Simulation summary

WC run on Sc4InN5 [I4/mmm], (110) surface, 4.5 Å film finished: computed band gap = 1.11 eV
DFT (r2SCAN) run on orthorhombic Pb4SnS5(010) slab [Immm, orthorhombic], 8.7-Å-thick slab finished: ionization potential = 4.37 eV
PBE+D3(BJ) run on orthorhombic MoSeTe [Pmma, orthorhombic], In_Mo defect (next to 2 Se and 4 Te), 1 out of 8 (remark: doubtful) finished: net spin moment of the cell = 0.330 μB, largest spin moment on one atom = 0.081 μB
HSE06@PBE run on SiGe [Imm2], (010) surface, 5.9 Å film, hydrogen-capped finished: ionization potential = 5.05 eV
DFT (r2SCAN) run on In2Ga2AlP2As3 [Cm] finished: density = 4.755 g/cm³, mean distance to the nearest neighbour = 2.442 Å, lattice constant a = 21.15 Å, lattice constant b = 4.055 Å, lattice constant c = 5.776 Å, β of the conventional cell = 105.7 °
SevenNet-0 (machine-learned potential) run on hexagonal lanthanum oxysulfide(11-20) slab [P-3m1, trigonal], 8.1-Å-thick slab finished: surface energy = 0.80 J/m2
DFT-PBEsol run on orthorhombic Cd3F2BrCl3 [Fmm2, orthorhombic] (remark: doubtful) finished: hole mass (harmonic mean over directions) = 0.883 m_e
DFT (r2SCAN) run on tetragonal CaPbMo2O8 [I-4, tetragonal] finished: lattice constant a = 5.348 Å, lattice constant c = 11.74 Å
MACE-MPA-0 (machine-learned potential) run on orthorhombic SnGe3O8 [Cmmm, orthorhombic], V_O⁰ defect (site 2 of 3), 24-atom cell, μi = μi(pure element) finished: formation energy = 4.21 eV
DFT-PBE run on ZrRuN2 [R-3m], (11-20) surface, 9.9 Å film finished: work function = 4.01 eV
DFT (r2SCAN) run on tetragonal Sr2ZrTiO6 [I4/m, tetragonal], N_O defect (6-fold site), 1 out of 18 finished: lattice constant a = 5.652 Å, lattice constant c = 8.168 Å, mean distance from the doped site to its 2 nearest neighbours = 2.074 Å, change in volume per atom = 0.710 %
PET-OMAD-S (machine-learned potential) run on orthorhombic Rb2Pd3Se4(010) slab [Fddd, orthorhombic], 11.1-Å-thick slab finished: surface energy = 0.69 J/m2
DFT-PBE run on corundum-type Ti2O3 [R-3c], (0001) surface, 6.9 Å film (remark: doubtful: it includes the strain energy of another functional's geometry) finished: surface energy = 1.59 J/m2
DFT-PBE run on Hf3Se2S3Te, two-dimensional structure finished: electron affinity = 4.92 eV
DFT-PBEsol run on tetragonal InSn(110) slab [P4/mmm, tetragonal], 7.0-Å-thick slab finished: work function = 4.07 eV
hybrid DFT (HSE06) run on rhombohedral GeSb2STe3 [R3m, rhombohedral], two-dimensional structure, layer number N = 1 finished: computed smallest direct gap = 0.729 eV
DFT-PBEsol run on trigonal Rb2SnF6 (rubidium hexafluorostannate) [P-3m1, trigonal], (10-10) surface, 16.1-Å-thick slab finished: electron affinity = 2.23 eV
hybrid DFT (HSE06) run on monoclinic Ge4Bi3SbSe10 [Pm, monoclinic] finished: computed band gap = 0.54 eV
PBE+D4 run on wurtzite cadmium selenide(10-10) slab, 14.9-Å-thick slab finished: electron affinity = 4.58 eV [experimental value: CdSe (wurtzite, P63mc): electron affinity 4.95 eV (300 K)]
MACE-MPA-0 (machine-learned potential) run on trigonal Ga4AlIn3Sb8 [P3m1, trigonal] finished: shear modulus (Hill average) = 22.57 GPa, Young's modulus (Hill average) = 58.17 GPa, elastic constant C11 = 77.00 GPa, elastic constant C12 = 35.37 GPa, elastic constant C13 = 24.89 GPa, elastic constant C33 = 89.23 GPa
DFT (LDA) run on orthorhombic Ga3PSb2(100) slab [Imm2, orthorhombic], 8.3-Å-thick slab (remark: doubtful: it includes the strain energy of another functional's geometry) finished: surface energy = 0.68 J/m2
DFT (LDA) run on CoNiZr2O6 [R3] finished: largest spin moment on one atom = 2.533 μB
SCAN run on cubic Al3GaP4 [P-43m, cubic] finished: volume = 20.5 Å³/atom
DFT (LDA) run on trigonal Pt3SeS5 [P3m1, trigonal] finished: density of states within about 0.4 eV of the Fermi level = 0.155 states/eV per atom